Simulation summary

PBEsol predicts that P$_{As}$ in Ir$_2$BaBAs (space group No. 107) (1 in 5) has a density of states within about 0.4 eV of the Fermi level of 0.314 states/eV per atom.

r2SCAN+D3(BJ)-ATM predicts that a sheet of Ca2HgBr6 (space group C2/m) (1 layer) has an energy of formation of -1.8 eV per atom.

r²SCAN gives ZrLa$_3$O (space group No. 221) a lattice constant a of 5.092 Å.

HSE03 predicts that the (100) face of CuAg$_2$PS$_4$ (space group No. 82) (5.5 Å film) has a calculated band gap of 2.7 eV.

N12 gives Ba2Sr2O3 (space group Cmm2) (remark: doubtful: the gap is so narrow that the bands may be inverted) a mean electron mass of 0.28 electron masses.

LDA gives GaZn$_2$Sc$_3$ (space group No. 123) a density of states within about 0.2 eV of the Fermi level of 0.852 states/eV per atom.

PBEsol gives the (110) face of AlCoIrMg (space group No. 216) (16.8 Å film) a work function of 4.4 eV.

HSE06 predicts that Pb substituting for Al (next to 4 Al, 2 Mo and 6 Ti) in Ti4MoAl3 (space group Cm) (1 in 15) has a density of states within about 0.4 eV of the Fermi level of 0.533 states/eV per atom.

r²SCAN predicts that a thin (001)-oriented layer of MnZrGe (about 14 Å thick (on the ordered crystal's own axes), with Ti for the outermost Zr) has a work function of 4.1 eV.

PBEsol gives the (100) face of AlGaPt$_2$Sr (space group No. 119) (10.5 Å film) a work function of 3.7 eV.

RPA@r2SCAN gives Ni$_5$CuSb$_2$ (space group No. 139) an energy of formation of -0.1 eV per atom.

HISS gives the (0001) face of CrInO$_3$ (space group No. 148) (9.4 Å film) a calculated band gap of 4.1 eV.

r2SCAN+SOC gives the (10-10) surface of Sr2PtIn6 (space group P-3m1) (11.2 Å film) (remark: doubtful) a density of states within about 0.2 eV of the Fermi level of 0.413 states/eV per atom.

r²SCAN gives the (11$\bar{2}$0) face of Pt$_3$Sc$_2$Mg$_2$ (space group No. 166) (9.1 Å film) a surface energy of 1.3 J/m².

HSE06 gives a neutral Al vacancy (next to 3 Ag and 9 Al) in Ag3Al5 (space group P2/m) (32-atom cell) a density of states within about 0.4 eV of the Fermi level of 0.280 states/eV per atom.

r²SCAN gives Cu$_9$PdRh$_2$ (space group No. 123) a lattice constant a of 3.652 Å and a lattice constant c of 10.99 Å.

PBEsol gives Ag$_3$Ti$_4$ (space group No. 139) an energy of formation of -0.1 eV per atom.

r2SCAN+D3(BJ) predicts that a neutral H interstitial in LuSBr (space group Pmmn) (24-atom cell) has a largest shift of a host atom of 0.227 Å.

r²SCAN predicts that the (100) face of Ni$_8$PtCo$_4$ (space group No. 12) (11.7 Å film) has a surface energy of 2.5 J/m².

PET-MAD-S 1.6 (machine-learned potential) gives NaRbO (space group No. 129) a volume of 18 Å³ per atom.

MACE-MPA-0 (machine-learned potential) predicts that SrPb2Te3 (space group P-3m1) has a bulk modulus of 37 GPa.

r²SCAN gives Ga substituting for Al in LaPtNiAl (space group R3m) (1 in 8) a lattice constant a of 4.262 Å, a lattice constant c of 15.13 Å, a mean distance from the doped site to its 6 nearest neighbours of 2.524 Å and a change in volume per atom of -0.080 %.

HSE06 predicts that Cu$_2$Ag$_7$ (space group No. 2) has a density of states within about 0.2 eV of the Fermi level of 0.213 states/eV per atom.

r2SCAN+SOC gives Lu$_{Sc}$ in Sc$_2$La$_3$Ge$_3$ (space group No. 193) (1 in 8) a density of states within about 0.4 eV of the Fermi level of 0.964 states/eV per atom.